compound; space group; functional; remark; result
Ba3Bi2TeO9; P-3c1; r2SCAN+rVV10; -; "volumetric mass density 7.49 g/cm^3; ΔE vs. competing phases -8 meV/atom; E_coh per atom 4.84 eV/atom"
Sc₅As₂Se₄; C2/m; r2SCAN+rVV10; -; "ħω_p (minimum over directions) 2.72 eV; ħω_p (largest principal component) 3.24 eV; a-axis plasma frequency 2.97 eV; ωp (E ∥ b) 2.80 eV; ωp (E ∥ c) 2.84 eV; Fermi velocity (RMS average) 5.46 10⁵ m/s"
ZnO (112̄0); -; DFT-r2SCAN; -; surface formation energy 1.2 J/m²
MgZrN₂; I4₁/amd; Boltzmann equation in r2SCAN; -; "relative coherence contribution to the lattice thermal conductivity at 300 K (BTE, r2SCAN) 3.62 %; lattice thermal conductivity anisotropy ratio κ_max/κ_min at 300 K (BTE, r2SCAN) 1.25; lowest directional κL at 300 K (r2SCAN, phonon BTE) 10.49 W/(m K); average relative linewidth ⟨Γ/ω⟩ at 300 K from the r2SCAN phonon Boltzmann equation 1.79 %; Tr(κL)/3 at 300 K from DFT (r2SCAN) and the Boltzmann transport equation 12.23 W/(m K)"
CaAs₂; I4₁22; DFT-r2SCAN; -; calculated bandgap 0.5 eV
Tm₂CoIn₈; P4/mmm; DFT-r2SCAN; "4f moments left out; the magnetic order is undecided"; "largest atom-resolved magnetic moment 0.37 Bohr magnetons; volume magnetization μ0M 0.00 T; Fermi-level spin polarization magnitude 0.00 %; energy change from FM to the most stable non-FM ordering -1 meV per magnetic atom"
Mn₂Co₅SiB₂ (110); P4/mbm; DFT-r2SCAN; -; work function φ 4.4 eV
Be₂Si₂As₃P; C2; DFT-HSE06; -; calculated lowest direct bandgap 1.67 eV